Q: What does GFN1-xTB (tight binding) give for cubic Ag$_{4}$Br$_{3}$Cl (Pm-3m, No. 221)?
A: The calculated widest DOS gap near the Fermi level E$_{F}$ is 1.654 eV and the calculated gap between the highest occupied and lowest unoccupied levels is 1.654 eV.

Task: estimate the LDA result for RbLi2CaSe4 (Cm).
Answer: cell parameter a 5.569 Å, lattice parameter b 5.569 Å and c-axis length 11.61 Å

Task: estimate the LDA result for a neutral C monovacancy (site 2 of 4) in trigonal SnSi$_{3}$C$_{4}$ (P3m1, No. 156) (32-atom cell, from the pure elements) (remark: doubtful: it includes the strain energy of another functional's geometry).
Answer: formation energy 0.33 eV

Task: estimate the PBE result for trigonal AlInGaB$_{3}$N$_{3}$P$_{3}$ (P3, No. 143).
Answer: volume per atom 12.5 A^3/atom

Task: estimate the LDA result for rhombohedral Sr$_{3}$MgIrO$_{6}$ (R-3c, No. 167).
Answer: volume per atom 12.8 A^3/atom

Task: estimate the PBE result for monoclinic Ga$_{3}$P$_{2}$As (Cm, No. 8).
Answer: calculated widest DOS gap near the Fermi level E$_{F}$ 1.036 eV and calculated gap between the highest occupied and lowest unoccupied levels 1.036 eV

Q: What does HSE06@PBE give for a (100)-oriented film of Ga$_{2}$O$_{3}$ (about 12 Å thick, with In for the outermost Ga)?
A: The calculated band gap is 3.69 eV.

Q: What does MACE-MPA-0 (machine-learned potential) give for monoclinic Y$_{2}$ScInN$_{4}$ (Cm, No. 8)?
A: The volume per atom is 13.5 A^3/atom.

Q: What does r2SCAN give for a 2D sheet of rhombohedral InGaSeTe (R3m, No. 160) (1 layer) (remark: doubtful)?
A: The ionisation energy is 6.09 eV.

Task: estimate the r2SCAN result for neutral antisite Ru on the Lu sublattice in tetragonal LuRu$_{2}$Si$_{2}$ (I4/mmm, No. 139) (25-atom cell, from the pure elements) (remark: doubtful: it includes the strain energy of another functional's geometry).
Answer: formation energy 4.41 eV

Q: What does HSE06 give for a 2D sheet of monoclinic HfSnS$_{2}$Se$_{2}$ (P2/m, No. 10) (2 layers)?
A: The conduction band minimum below the vacuum level is 6.21 eV.

Task: estimate the r2SCAN result for the (010) surface of Na2CoSnO4 (C2/m) (4.7 Å film).
Answer: workfunction 4.34 eV

Q: What does r2SCAN+rVV10 give for a sheet of MgPbO2 (P4mm) (2 layers) (remark: doubtful: the cell may not be fully relaxed)?
A: The calculated band gap is 2.15 eV.

Q: What does LDA give for a 2D sheet of rhombohedral NbS$_{2}$ (R-3m, No. 166) (1 layer)?
A: The average DOS within approximately ±0.2 eV of the Fermi level is 0.589 states/eV per atom.

Task: estimate the HSE03 result for substitutional As on the O site (site 3 of 3) in trigonal Na$_{14}$Mn$_{2}$O$_{9}$ (P-3, No. 147) (1 in 9).
Answer: calculated widest DOS gap near the Fermi level E$_{F}$ 0.400 eV, calculated gap between the highest occupied and lowest unoccupied levels 0.000 eV, total spin magnetic moment of the cell 9 Bohr magnetons and largest atomic spin magnetic moment 4.134 Bohr magnetons

As measured, KO4Cl (Pnma) has a band gap of 6.0 eV (approximate value).
Q: What does PBE give for orthorhombic KO$_{4}$Cl (Pnma, No. 62)?
A: The calculated band gap is 5.78 eV.